{"compound": "otherwise H-passivated Si(001)-2×1 surface", "system": "reaction SiCl4(g) → SiCl3* + Cl* (dissociative adsorption; SiCl3 goes to the Ge atom and Cl to the Si atom) at the two atoms of one dimer (bare Si and bare Ge), 2.36 nm² slab cell", "method": "transition-state theory on r2SCAN+rVV10", "remark": "this method missed its lab check on barriers", "decadic logarithm of the rate per available site in 1/s, from the gas phase over the barrier, at 1 Torr and 400 °C": 1.0, "decadic logarithm of the rate per available site in 1/s, from the gas phase over the barrier, at 1 Torr and 600 °C": 1.2, "decadic logarithm of the rate per available site in 1/s, from the gas phase over the barrier, at 1 Torr and 800 °C": 1.4, "decadic logarithm of the rate per available site in 1/s, from the gas phase over the barrier, at 1 Torr and 1000 °C": 1.5, "log10(k/s⁻¹) from the adsorbed state at 400 °C": 9.2, "log10(k/s⁻¹) from the adsorbed state at 600 °C": 9.8}
{"compound": "NH₂/NH-terminated a-Si₃N₄ (4.3 NH₂ nm⁻², 4.3 NH nm⁻²)", "system": "N atom (bonded to 2 C, and to Si of the surface) of intact adsorbed pyridine, areal coverage of 0.86 per square nanometer", "method": "r2SCAN ΔSCF on r2SCAN+rVV10 geometries", "remark": "not checked against measurements; one small patch, and a learned potential made the glass; the surface is metastable, as it has a lower form; less sure, as electrons probably drifted into a level that the hole pulls down", "core-level N 1s binding-energy shift (relative to N bonded to 2 C in gaseous pyridine) [eV]": -0.44, "final-state (screening) part of the N 1s shift (relative to N bonded to 2 C in gaseous pyridine) [eV]": -1.53}
{"compound": "zinc blende Zn0.67Mg0.33O with uncompensated vacancies on 2.08% of the O sites", "system": "stress-free, one quasi-random Zn32Mg16O47 cell", "method": "r2SCAN", "remark": "not checked against measurements", "total energy relative to the wurtzite structure [meV per formula unit]": 27.3}
{"compound": "gas-phase reaction Ti(CH2tBu)(NMe2)3 → Ti(NMe2)3 + CH2tBu", "method": "r2SCAN-D4//PBE0-D3(BJ)", "enthalpy of bond dissociation at 298 K [kJ mol⁻¹]": 247.7}
{"compound": "a shorted capacitor of wurtzite Al0.67Sc0.33N (0001) between Pt(111) electrodes", "system": "8 cation planes thick, ordered alloy with zigzag chains of the rarer cation, at +1% biaxial strain, fcc Pt strained to fit the film, abrupt single-domain model, planes counted from the interface that the polarization points away from", "method": "r2SCAN+rVV10", "remark": "not checked against measurements", "Fermi-level density of states of cation layer 1 [per eV per cation]": 0.021, "Fermi-level density of states of cation layer 2 [per eV per cation]": 0.0042, "Fermi-level density of states of cation layer 3 [per eV per cation]": 0.00045, "Fermi-level density of states of cation layer 4 [per eV per cation]": 0.00014, "Fermi-level density of states of cation layer 5 [per eV per cation]": 0.00040, "Fermi-level density of states of cation layer 6 [per eV per cation]": 0.0011}
{"compound": "Zn(C2H5)2/Rh(111) (clean surface)", "system": "coverage 1.01 per nm², reacted: split into ZnC2H5 (on Rh) and C2H5 (on Rh), 1 Zn-C bond opened", "method": "vdW-DF2", "shortest C-Rh bond length between adsorbate and surface [angstrom]": 2.15}
{"compound": "boron nitride", "space_group": "F4̄3m, no. 216", "system": "Co_B", "method": "HSE06", "remark": "a charge may not be stable; this method missed its lab check", "highest stable charge state [e]": 2}
{"compound": "IGZO", "space_group": "P2/m, no. 10", "system": "V_O-Si_Ga pair, Ga and Zn ordered in rows, charge +1, C1 but nearly Cs symmetry, local vibrational mode: the 3rd highest of 4", "method": "r2SCAN", "remark": "its lab check passed, but had no case like this", "harmonic vibrational frequency shift on substituting ³⁰Si for the defect's ²⁸Si [cm-1]": -12.2}
{"compound": "an isolated pair of neutral Ge and Cd atoms", "system": "lowest electronic state found, relative to the separate atoms", "method": "scalar-relativistic PBE0", "remark": "not checked against measurements", "interatomic potential at 1.4 Å [eV]": 28.33, "interatomic potential at 1.5 Å [eV]": 18.31, "interatomic potential at 1.6 Å [eV]": 11.78, "interatomic potential at 1.8 Å [eV]": 4.572, "interatomic potential at 2 Å [eV]": 1.341, "interatomic potential at 2.2 Å [eV]": -0.070}
{"compound": "silicon (100) surface, 2×1 dimer reconstruction, with one hydrogen atom on each dimer atom", "system": "reaction Si-H* + SiHCl3 → Si-SiHCl2* + HCl, 1.18 nm² periodic slab, gas held at 10 Pa", "method": "transition-state theory on r2SCAN+rVV10", "remark": "this method missed its lab check on sticking probabilities; with estimated vibrations", "log10 of the prefactor of the reaction from the adsorbed state in s⁻¹ at 250 °C": 12.4, "log k (base 10, k in s⁻¹) for the surface reaction from the adsorbed state at 250 °C": -5.7}
{"compound": "bare (0001) face of ruthenium", "system": "reaction [C2H3O2]* + Ru(tmm)(CO)3 → [C2H3O2]Ru(tmm)(CO)2* + CO (Ru(tmm)(CO)3 = tricarbonyl(trimethylenemethane)ruthenium) at a full inhibitor layer of acetic acid (bound by AcOH → C2H3O2* + ½ H2; 7.6 per nm²), lateral cell area: 1.57 nm²", "method": "r2SCAN+rVV10", "remark": "an unconfirmed saddle", "net Bader charge of the reacting O atom at the TS [e]": -1.24, "net Bader charge of the reacting Ru atom at the TS [e]": 0.92, "net Bader charge of the reacting C atom at the TS [e]": 1.13}
{"compound": "gas-phase reaction CH3CH(CH3)NCHCHO → CH3CHCH2 + NHCHCHO", "method": "optB88-vdW//PBE0-D3(BJ)", "remark": "not checked against measurements", "enthalpy of reaction at 298 K [kJ mol⁻¹]": 95.3}